When randomly placed N vacancies in ZrN (Fm-3m) (2.9 per 100 lattice sites, or 6% of the N sites) is calculated with GGA-PBEsol, the typical nearest-neighbour N–N separation is 3.21 Å, the typical shortest N–Zr distance for each N atom is 2.26 Å and the typical nearest-neighbour Zr–Zr separation is 3.17 Å. We ran GGA-PBEsol on Mo lattice sites left vacant at random in Mo₂N (I4₁/amd) (defect-to-lattice-site ratio 3.1:100, corresponding to 5% of the molybdenum positions) (remark: the perfect host distorts too; even the perfect host changes shape in PBEsol, so it may not keep this structure) and found that its typical nearest-neighbour N–N separation is 2.79 Å, its typical shortest N–Mo distance for each N atom is 2.08 Å and its typical nearest-neighbour Mo–Mo separation is 2.73 Å. When N atoms dispersed at random in the lattice interstices of CuAl₂ (I4/mcm) (N_defects/N_sites = 11.9/100) is calculated with GGA-PBEsol (remark: a cell changed shape, which a film might not allow), the typical nearest-neighbour N–N separation is 4.46 Å, the typical shortest N–Cu distance for each N atom is 3.09 Å, the typical shortest N–Al distance for each N atom is 1.87 Å, the typical nearest-neighbour Cu–Cu separation is 2.37 Å, the typical shortest Cu–Al distance for each Cu atom is 2.52 Å and the typical nearest-neighbour Al–Al separation is 2.76 Å. When N atoms dispersed at random in the lattice interstices of Ti (P6₃/mmc) (N_defects/N_sites = 12.0/100) is calculated with GGA-PBEsol, the typical nearest-neighbour N–N separation is 3.22 Å, the typical shortest N–Ti distance for each N atom is 2.04 Å and the typical nearest-neighbour Ti–Ti separation is 2.83 Å. We ran GGA-PBEsol on N atoms dispersed at random in the lattice interstices of TiSi₂ (Fddd) (N_defects/N_sites = 6.2/100) and found that its typical nearest-neighbour N–N separation is 3.97 Å, its typical shortest N–Ti distance for each N atom is 1.94 Å, its typical shortest N–Si distance for each N atom is 1.74 Å, its typical nearest-neighbour Ti–Ti separation is 3.14 Å, its typical shortest Ti–Si distance for each Ti atom is 2.53 Å and its typical nearest-neighbour Si–Si separation is 2.51 Å. We ran GGA-PBEsol on randomly placed N vacancies in W2N (I41/amd) (6.2 per 100 lattice sites, or 19% of the N sites) and found that its typical nearest-neighbour N–N separation is 2.82 Å, its typical shortest N–W distance for each N atom is 2.10 Å and its typical nearest-neighbour W–W separation is 2.71 Å. When randomly placed N atoms on C sites in WC (P-6m2) (2.9 per 100 lattice sites, or 6% of the C sites) is calculated with GGA-PBEsol, the typical nearest-neighbour N–N separation is 5.16 Å, the typical shortest N–C distance for each N atom is 2.82 Å, the typical shortest N–W distance for each N atom is 2.19 Å, the typical nearest-neighbour C–C separation is 2.83 Å, the typical shortest C–W distance for each C atom is 2.18 Å and the typical nearest-neighbour W–W separation is 2.82 Å. When randomly placed interstitial N atoms in Ir (Fm-3m) (2.9 per 100 lattice sites) is calculated with GGA-PBEsol, the typical nearest-neighbour N–N separation is 5.32 Å, the typical shortest N–Ir distance for each N atom is 1.91 Å and the typical nearest-neighbour Ir–Ir separation is 2.68 Å. We ran GGA-PBEsol on randomly distributed substitutional N on C sites in TiC (Fm3̄m) (defect-to-lattice-site ratio 5.8:100, corresponding to 12% of the carbon positions) and found that its typical nearest-neighbour N–N separation is 3.02 Å, its typical shortest N–C distance for each N atom is 3.01 Å, its typical shortest N–Ti distance for each N atom is 2.13 Å, its typical nearest-neighbour C–C separation is 3.02 Å, its typical shortest C–Ti distance for each C atom is 2.13 Å and its typical nearest-neighbour Ti–Ti separation is 3.03 Å. We ran GGA-PBEsol on randomly placed interstitial N atoms in Cu (Fm-3m) (5.8 per 100 lattice sites) and found that its typical nearest-neighbour N–N separation is 3.33 Å, its typical shortest N–Cu distance for each N atom is 1.90 Å and its typical nearest-neighbour Cu–Cu separation is 2.48 Å.